First-principles data

When Cd_{Ag} in rhombohedral Ca4AuAg2 (space group R-3m) (1 in every 8 substituted) is calculated with PET-OMat-S (machine-learned potential), the substitution energy is 0.1 eV.
When Zn6Cd2SeTe7 (space group Pmm2) is calculated with DFT (LDA) (remark: doubtful: it includes the strain energy of another functional's geometry), the E_mix (ref. Zn8SeTe7 and Cd8SeTe7, both Pmm2) is 17.49 meV/atom.
When the (010) facet of monoclinic MgHgSe2 (space group Cm) (slab thickness = 6.4 Å) is calculated with DFT-HSE06, the ionization potential (IP) is 6.2 eV.
We ran HSE12 on the (11-20) facet of rhombohedral InAl2BAs4 (space group R3m) (slab thickness = 3.9 Å) (remark: doubtful: it includes the strain energy of another functional's geometry) and found that its specific surface energy is 0.4 J m⁻².